MgV$_{2}$Ni$_{9}$ [P4/mmm]; r²SCAN; total magnetic moment per atom 0.00 Bohr magnetons per atom
MoO$_{3}$ [R3c]; r²SCAN; EFG tensor eigenvalue V$_{zz}$ for Mo 5.15 ×10²¹ V/m²; asymmetry parameter η of the Mo EFG tensor 0.01; unsigned quadrupole coupling constant (QCC) of Mo 2.74 MHz; frequency of the uppermost Mo NQR line 0.822 MHz; EFG tensor eigenvalue V$_{zz}$ for O 3.25 ×10²¹ V/m²; asymmetry parameter η of the O EFG tensor 0.63